According to HSE06, a neutral oxygen vacancy defect (Va_O) (site 4 of 4) in IrV2WO8 in Imm2, #44 (36 atoms/cell) has a D(E) averaged from about 0.4 eV below to about 0.4 eV above E_F of 0.008 states/eV per atom, a total spin magnetic moment of the cell of 9 μB and a max. atomic spin moment m_s of 1.540 μB. According to r2SCAN+SOC, InRh2Y2 in C2/m, #12 has a D(E) averaged from about 0.4 eV below to about 0.4 eV above E_F of 0.606 states/eV per atom. According to PBEsol, a substitutional manganese impurity at the platinum site (MnPt) (site 3 of 3) in NiPt5Fe4 in P4/mmm, #123 (20% Mn substitution) (remark: doubtful) has a D(E) averaged from about 0.4 eV below to about 0.4 eV above E_F of 1.096 states/eV per atom, a spin polarisation in the vicinity of the Fermi level of -12.67 %, a total spin magnetic moment of the cell of 10.1 μB and a max. atomic spin moment m_s of 2.839 μB. According to PBEsol, the neutral cobalt self-interstitial (Co_i) in Co4SrO8 in R-3m, #166 (26 atoms/cell) (remark: doubtful: the cell isn't fully relaxed) has a D(E) averaged from about 0.4 eV below to about 0.4 eV above E_F of 0.688 states/eV per atom, a spin polarisation in the vicinity of the Fermi level of 17.10 %, a total spin magnetic moment of the cell of 1.049 μB and a max. atomic spin moment m_s of 2.142 μB. At the r2SCAN level, a substitutional aluminum impurity at the iron site (AlFe) in NiPdFe2 in I4/mmm, #139 (substituted fraction x = 1/16) shows a D(E) averaged from about 0.4 eV below to about 0.4 eV above E_F of 0.565 states/eV per atom, a spin polarisation in the vicinity of the Fermi level of -54.71 %, a total spin magnetic moment of the cell of 51.67 μB and a max. atomic spin moment m_s of 3.028 μB. According to HSE06, a neutral bismuth vacancy defect (VBi) in Bi4Sc5Te in I4/m, #87 (30 atoms/cell) has a D(E) averaged from about 0.4 eV below to about 0.4 eV above E_F of 0.340 states/eV per atom. According to PBEsol, Al4CuAg2Ir in P3m1, #156 has a D(E) averaged from about 0.4 eV below to about 0.4 eV above E_F of 0.244 states/eV per atom. According to HSE06, a neutral As-on-Pd antisite (11-fold site) in ZrPd5As in P4/mmm (28-atom cell) has a D(E) averaged from about 0.4 eV below to about 0.4 eV above E_F of 0.335 states/eV per atom. At the optB88-vdW level, Hf6ZrNbN8 in C2 shows a D(E) averaged from about 0.4 eV below to about 0.4 eV above E_F of 0.302 states/eV per atom. According to HSE06, a neutral magnesium antisite on the gold site (MgAu) in Au2Mg2Ca in P4/mmm, #123 (30 atoms/cell) has a D(E) averaged from about 0.4 eV below to about 0.4 eV above E_F of 0.400 states/eV per atom. At the HSE06 level, the neutral hydrogen interstitial (H_i) in Cu3Pd in P63/mmc, #194 (24 atoms/cell) shows a D(E) averaged from about 0.4 eV below to about 0.4 eV above E_F of 0.206 states/eV per atom. According to N12, 1T-TiSe2 in P-3m1 has a D(E) averaged from about 0.4 eV below to about 0.4 eV above E_F of 0.381 states/eV per atom.